* reaction cyclo[C(CHC)CHCHCHCH]* → CHCHCHC(CH)CHC* on Ru(0001) precovered with 2.0 CN per nm², slab area 1.02 × 10⁻¹⁴ cm² per cell: harmonic transition-state theory on RPBE//rev-vdW-DF2 200 °C forward rate constant, log10(k/s⁻¹) 1.9, 300 °C forward rate constant, log10(k/s⁻¹) 3.8, 400 °C forward rate constant, log10(k/s⁻¹) 5.2, lg(k_rev/s⁻¹) at 300 °C 8.5
* reaction SiBr* + H* → HBr* + Si* on Si-terminated C49-TiSi2(021) (axes a < c < b): harmonic transition-state theory on rev-vdW-DF2 (remark: this method missed its lab check on barriers) base-10 logarithm of the per-site forward rate constant in s⁻¹ at 200 °C and unit coverages -3.2, base-10 logarithm of the per-site forward rate constant in s⁻¹ at 300 °C and unit coverages -0.3, base-10 logarithm of the per-site forward rate constant in s⁻¹ at 400 °C and unit coverages 1.7, log10 of the reverse rate coefficient in s⁻¹ per surface site at 300 °C, for unit coverages of the reacting species 11.8